Calculated properties

Li<sub>6</sub>NIBr<sub>2</sub> [C2/m] by r²SCAN shifted to the HSE06 gap => direct optical absorption onset E<sub>onset</sub> at 1 μm⁻¹ 3.69 eV, computed absorption onset relative to the band gap 0.14 eV, direct optical absorption onset E<sub>onset</sub> at 10 μm⁻¹ 4.33 eV, α<sub>direct</sub> at λ = 589 nm 0.00 per μm, photovoltaic efficiency limit of a 0.5 μm film from direct optical transitions 0.6 %
CuNa<sub>5</sub>O<sub>2</sub>Te [P4/mmm] by r²SCAN shifted to the HSE06 gap => direct optical absorption onset E<sub>onset</sub> at 1 μm⁻¹ 3.04 eV, computed absorption onset relative to the band gap 0.37 eV, direct optical absorption onset E<sub>onset</sub> at 10 μm⁻¹ 4.18 eV, α<sub>direct</sub> at λ = 589 nm 0.00 per μm, photovoltaic efficiency limit of a 0.5 μm film from direct optical transitions 3.6 %